Calculated properties

When BAs (cubic, F-43m) at ambient pressure is measured, the bulk modulus is 148 GPa. DFT-PBEsol gives cubic BAs (F-43m) (at 12 GPa) a bulk modulus B_0 of 187 GPa.